Computed values

Compound & Symmetry & System & Theory & Remark & Result \\
\hline
magnesium zinc selenide (MgZn$_7$Se$_8$) & F$\bar{4}$3m & Rh at the Mg position, an ordered alloy & DD-RSH-CAM & - & nearest-neighbour Rh–Se distance, charge state +1 2.41 Å; magnitude of the Rh displacement from its lattice site for defect charge +1 0.04 Å; nearest-neighbour Rh–Se distance, charge state 0 2.49 Å; magnitude of the Rh displacement from its lattice site for defect charge 0 0.01 Å; nearest-neighbour Rh–Se distance, charge state -1 2.51 Å; magnitude of the Rh displacement from its lattice site for defect charge -1 0.24 Å \\
cristobalite-like GeSe$_2$ & I$\bar{4}$2d & Rh at the Ge position & r2SCAN+rVV10 & this charge state isn't settled & nearest-neighbour Rh–Se distance, charge state -1 2.35 Å; magnitude of the Rh displacement from its lattice site for defect charge -1 0.41 Å \\